First-principles data

* Cu4La4O4S3Se (P4mm, #99): r²SCAN electron mass (in the ab plane) 0.45 m_e, electron mass (along c) 3.2 m_e